Relaxed structures from a DFT study of Ir(EtCp)(CO)2 adsorbed on Ir(111) precovered with 5.6 NH per nm²

They can include metastable forms and reference structures, such as a clean host or a free molecule. Learned potentials proposed many of the starting structures, and made any amorphous part.

A slab (H9Ir150N9), relaxed in rev-vdW-DF2 with the first 100 atoms held:
168
Lattice="13.643 0 0 -6.8215 11.8152 0 0 0 32.5" pbc="T T F"
Ir 1.364 0.788 6
Ir 4.093 0.788 6
Ir 6.821 0.788 6
Ir 9.55 0.788 6
Ir 12.279 0.788 6
Ir 0 3.151 6
Ir 2.729 3.151 6
Ir 5.457 3.151 6
Ir 8.186 3.151 6
Ir 10.914 3.151 6
Ir -1.364 5.514 6
Ir 1.364 5.514 6
Ir 4.093 5.514 6
Ir 6.822 5.514 6
Ir 9.55 5.514 6
Ir -2.729 7.877 6
Ir 0 7.877 6
Ir 2.729 7.877 6
Ir 5.457 7.877 6
Ir 8.186 7.877 6
Ir -4.093 10.24 6
Ir -1.364 10.24 6
Ir 1.364 10.24 6
Ir 4.093 10.24 6
Ir 6.822 10.24 6
Ir 0 0 8.228
Ir 2.729 0 8.228
Ir 5.457 0 8.228
Ir 8.186 0 8.228
Ir 10.914 0 8.228
Ir -1.364 2.363 8.228
Ir 1.364 2.363 8.228
Ir 4.093 2.363 8.228
Ir 6.822 2.363 8.228
Ir 9.55 2.363 8.228
Ir -2.729 4.726 8.228
Ir 0 4.726 8.228
Ir 2.729 4.726 8.228
Ir 5.457 4.726 8.228
Ir 8.186 4.726 8.228
Ir -4.093 7.089 8.228
Ir -1.364 7.089 8.228
Ir 1.364 7.089 8.228
Ir 4.093 7.089 8.228
Ir 6.821 7.089 8.228
Ir -5.457 9.452 8.228
Ir -2.729 9.452 8.228
Ir 0 9.452 8.228
Ir 2.729 9.452 8.228
Ir 5.457 9.452 8.228
Ir 0 1.575 10.456
Ir 2.729 1.575 10.456
Ir 5.457 1.575 10.456
Ir 8.186 1.575 10.456
Ir 10.914 1.575 10.456
Ir -1.364 3.938 10.456
Ir 1.364 3.938 10.456
Ir 4.093 3.938 10.456
Ir 6.822 3.938 10.456
Ir 9.55 3.938 10.456
Ir -2.729 6.301 10.456
Ir 0 6.301 10.456
Ir 2.729 6.301 10.456
Ir 5.457 6.301 10.456
Ir 8.186 6.301 10.456
Ir -4.093 8.665 10.456
Ir -1.364 8.665 10.456
Ir 1.364 8.665 10.456
Ir 4.093 8.665 10.456
Ir 6.821 8.665 10.456
Ir -5.457 11.027 10.456
Ir -2.729 11.027 10.456
Ir 0 11.027 10.456
Ir 2.729 11.027 10.456
Ir 5.457 11.027 10.456
Ir 1.364 0.788 12.684
Ir 4.093 0.788 12.684
Ir 6.821 0.788 12.684
Ir 9.55 0.788 12.684
Ir 12.279 0.788 12.684
Ir 0 3.151 12.684
Ir 2.729 3.151 12.684
Ir 5.457 3.151 12.684
Ir 8.186 3.151 12.684
Ir 10.914 3.151 12.684
Ir -1.364 5.514 12.684
Ir 1.364 5.514 12.684
Ir 4.093 5.514 12.684
Ir 6.822 5.514 12.684
Ir 9.55 5.514 12.684
Ir -2.729 7.877 12.684
Ir 0 7.877 12.684
Ir 2.729 7.877 12.684
Ir 5.457 7.877 12.684
Ir 8.186 7.877 12.684
Ir -4.093 10.24 12.684
Ir -1.364 10.24 12.684
Ir 1.364 10.24 12.684
Ir 4.093 10.24 12.684
Ir 6.822 10.24 12.684
Ir 2.732 0.016 14.905
Ir 8.187 -0.001 14.879
Ir 13.632 0.01 14.925
Ir 1.362 2.371 14.909
Ir 4.087 2.367 14.947
Ir 6.828 2.358 14.904
Ir 9.543 2.356 14.903
Ir 12.279 2.354 14.925
Ir -2.721 4.715 14.898
Ir 0.005 4.724 14.912
Ir 2.72 4.724 14.91
Ir 5.445 4.716 14.906
Ir 8.186 4.725 14.88
Ir -4.091 7.088 14.876
Ir -1.351 7.088 14.898
Ir 1.373 7.093 14.925
Ir 4.079 7.094 14.926
Ir 6.807 7.099 14.904
Ir -2.727 9.452 14.88
Ir 0.003 9.463 14.903
Ir 2.737 9.459 14.92
Ir 5.451 9.456 14.852
Ir 8.17 9.46 14.904
Ir -1.357 11.812 14.904
Ir 4.091 11.804 14.921
Ir 5.471 1.568 17.093
Ir 10.896 1.579 17.098
Ir -1.459 3.946 17.13
Ir 6.887 3.971 17.071
Ir 9.548 4.007 17.07
Ir -2.715 6.294 17.068
Ir 5.526 6.293 17.108
Ir 8.193 6.306 17.062
Ir -0.053 6.379 17.129
Ir -1.424 8.633 17.07
Ir 6.883 8.63 17.149
Ir -4.093 8.657 17.062
Ir 1.352 8.68 17.098
Ir 4.13 8.674 17.125
Ir -5.415 10.973 17.108
Ir -2.724 10.955 17.071
Ir 5.468 10.991 17.124
Ir 2.801 1.496 17.25
Ir 4.198 3.916 17.25
Ir -0.089 1.519 17.265
Ir 8.183 1.66 17.302
Ir 2.733 6.407 17.265
Ir -0.074 10.988 17.302
Ir 2.757 11.012 17.28
Ir 1.333 3.957 17.411
N 1.359 0.658 18.418
N 4.203 5.583 18.418
N 5.508 9.423 18.404
N 6.722 0.846 18.466
N 9.638 0.854 18.463
N -0.21 3.143 18.466
N 2.845 3.084 18.468
N 1.267 5.7 18.466
N 1.351 10.131 18.463
H 1.377 0.639 19.442
H 4.229 5.577 19.442
H 5.533 9.409 19.427
H 6.688 0.866 19.49
H 9.668 0.874 19.487
H 2.906 3.049 19.493
H -0.27 3.139 19.49
H 1.239 5.753 19.491
H 1.35 10.094 19.487
